Calculated properties

[DFT (PBEsol)] ZrMnAu in C2/m, -2% biaxial strain in the (010) plane: volume = 17 Å³ per atom
[DFT (PBE)] Cs3Cl2Br in Immm: mass per unit volume = 3.281 g/cm³, mean distance to the closest neighbouring atom = 3.545 Å, a = 5.071 Å, cell parameter along the b axis = 7.198 Å, lattice constant c = 15.24 Å, average distance from the Cs site to its 6 nearest neighbors = 3.593 Å